We ran GGA-PBE on NaNiTiCl7 [P-1] and found that its net spin moment is 0.10 Bohr magnetons per atom.